Calculated properties

According to HSE06, CaMgGe (space group Pnma) has a calculated band gap of 0.30 eV.